Calculations on a (010) slab of MnRh6Al5 (Cmmm) (18.9 Å thick film) with r²SCAN yield a mean distance to the nearest neighbour of 2.551 Å, a distance between the film's outermost nuclei of 16.99 Å and a shortest distance between two atoms of 2.511 Å. Calculations on a thin film exposing the (100) face of PdNi4 (~7 Å slab cut parallel to {211} of the cubic parent structure, with Pt occupying the outermost Ni sites) with GGA-PBEsol yield a mean distance to the nearest neighbour of 2.445 Å, a height between the outermost atoms of 6.573 Å and a distance from a replaced site to the nearest atom of the rest of the film of 2.456 Å. Calculations on a (10-10) slab of Sr5Mg (P-62m) (6.1 Å thick film) with r²SCAN yield a mean distance to the nearest neighbour of 3.927 Å, a distance between the film's outermost nuclei of 4.212 Å and a shortest distance between two atoms of 3.861 Å. With r²SCAN, we obtain for a (100) slab of LaRhPdSi2 (I-4m2) (4.1 Å thick film) a mean distance to the nearest neighbour of 2.463 Å, a distance between the film's outermost nuclei of 2.799 Å and a shortest distance between two atoms of 2.340 Å. Calculations on a (110) slab of CaPdBi (F-43m) (9.5 Å thick film) with r²SCAN yield a mean distance to the nearest neighbour of 2.803 Å, a distance between the film's outermost nuclei of 7.181 Å and a shortest distance between two atoms of 2.780 Å. Calculations on a thin film exposing the (110) face of MgRuGa (approx. thickness 14 Å, Al instead of the outermost Ga) with GGA-PBEsol yield a mean distance to the nearest neighbour of 2.572 Å, a height between the outermost atoms of 11.47 Å and a distance from a replaced site to the nearest atom of the rest of the film of 2.514 Å. Calculations on a (001) slab of La2Sb (P4/nmm) (9.0 Å thick film) with r²SCAN yield a mean distance to the nearest neighbour of 3.341 Å, a distance between the film's outermost nuclei of 6.247 Å and a shortest distance between two atoms of 3.312 Å. Calculations on a (0001) slab of Ti2Pd2Sn (R-3m) (14.2 Å thick film) with r²SCAN yield a mean distance to the nearest neighbour of 2.677 Å, a distance between the film's outermost nuclei of 12.50 Å and a shortest distance between two atoms of 2.562 Å. Calculations on the (001) surface of MgScZn3 (Cmcm) (8.7 Å film) with r²SCAN yield a mean distance to the nearest neighbour of 2.645 Å, a distance between the film's outermost nuclei of 6.670 Å and a shortest distance between two atoms of 2.445 Å. Calculations on a (001) slab of YNiGe2 (Cmcm) (8.3 Å thick film) with r²SCAN yield a mean distance to the nearest neighbour of 2.505 Å, a distance between the film's outermost nuclei of 6.477 Å and a shortest distance between two atoms of 2.308 Å. Calculations on a (100) slab of V3Mo3Al (P-1) (10.2 Å thick film) with r²SCAN yield a mean distance to the nearest neighbour of 2.545 Å, a distance between the film's outermost nuclei of 9.673 Å and a shortest distance between two atoms of 2.461 Å. With r²SCAN, we obtain for a (001) slab of La2HfZrPt2 (Ibam) (9.3 Å thick film) a mean distance to the nearest neighbour of 2.698 Å, a distance between the film's outermost nuclei of 7.400 Å and a shortest distance between two atoms of 2.557 Å. Calculations on the (11-20) surface of Li3CuCl4 (R3m) (9.5 Å film) with HSE yield a mean distance to the nearest neighbour of 2.301 Å, a distance between the film's outermost nuclei of 7.921 Å and a shortest distance between two atoms of 2.251 Å. With r²SCAN, we obtain for a (11-20) slab of ordered Hf0.5Zr0.5Cu3 (R-3) (3.7 Å thick film) a mean distance to the nearest neighbour of 2.497 Å, a distance between the film's outermost nuclei of 2.782 Å and a shortest distance between two atoms of 2.454 Å. With r²SCAN, we obtain for a (010) slab of Ag2CuAl2 (Imm2) (3.8 Å thick film) a mean distance to the nearest neighbour of 2.587 Å, a distance between the film's outermost nuclei of 2.038 Å and a shortest distance between two atoms of 2.455 Å. With GGA-PBEsol, we obtain for a (100) slab of PdAu3In2 (C2/m) (11.9 Å thick film) a mean distance to the nearest neighbour of 2.752 Å, a distance between the film's outermost nuclei of 11.28 Å and a shortest distance between two atoms of 2.644 Å. Calculations on a (110) slab of VNbO4 (C2/m) (7.3 Å thick film) with HSE yield a mean distance to the nearest neighbour of 1.876 Å, a distance between the film's outermost nuclei of 6.413 Å and a shortest distance between two atoms of 1.807 Å. With r²SCAN, we obtain for a (001) slab of cubic dizirconium carbide (4.7 Å thick film) a mean distance to the nearest neighbour of 2.276 Å, a distance between the film's outermost nuclei of 2.392 Å and a shortest distance between two atoms of 2.268 Å. With r²SCAN, we obtain for the (110) surface of YAlC (Cmcm) (6.5 Å film) a mean distance to the nearest neighbour of 2.078 Å, a distance between the film's outermost nuclei of 5.435 Å and a shortest distance between two atoms of 1.941 Å. With GGA-PBEsol, we obtain for a (100) slab of Fe2NiGa (I4/mmm) (6.9 Å thick film) a mean distance to the nearest neighbour of 2.419 Å, a distance between the film's outermost nuclei of 5.319 Å and a shortest distance between two atoms of 2.394 Å. With r²SCAN, we obtain for the (10-10) surface of Pt5Al (P-62m) (8.3 Å film) a mean distance to the nearest neighbour of 2.578 Å, a distance between the film's outermost nuclei of 6.868 Å and a shortest distance between two atoms of 2.486 Å. Calculations on the (110) surface of GaSn2Sb (I-42d) (6.7 Å film) with r²SCAN yield a mean distance to the nearest neighbour of 2.724 Å, a distance between the film's outermost nuclei of 5.403 Å and a shortest distance between two atoms of 2.652 Å. With r²SCAN, we obtain for a (110) slab of Nb2W2Mo (Fmm2) (5.2 Å thick film) a mean distance to the nearest neighbour of 2.545 Å, a distance between the film's outermost nuclei of 3.721 Å and a shortest distance between two atoms of 2.460 Å. Calculations on a thin film exposing the (110) face of CrIr4 (~8 Å slab cut parallel to {210} of the cubic parent structure, with Ni occupying the outermost Ir sites) with GGA-PBEsol yield a mean distance to the nearest neighbour of 2.504 Å, a height between the outermost atoms of 7.074 Å and a distance from a replaced site to the nearest atom of the rest of the film of 2.424 Å.